Computed values

With HSE06 ΔSCF, we obtain for a Si atom (bonded to 4 O at 1.60 to 1.62 Å; 3.9 Å into the amorphous SiO2 from the interface) in a stack of (110)Si/SiO2 structure (remark: atoms' shifts narrowly missed their lab check; one small model of the interface; the frozen core made Si's shifts 12% too large in test molecules; includes this model's interface dipole) a core-level Si 2p binding-energy shift (relative to the mean line inside the Si) of 3.73 eV.